Calculated properties

We ran HSE06 on ScAl₄InN₆ (space group C2/m, monoclinic) (remark: doubtful: it includes the strain energy of another functional's geometry) and found that its energy of mixing ΔE_mix (reference states: Sc₅InN₆ and Al₅InN₆, both in space group C2/m) is 34.99 meV per atom.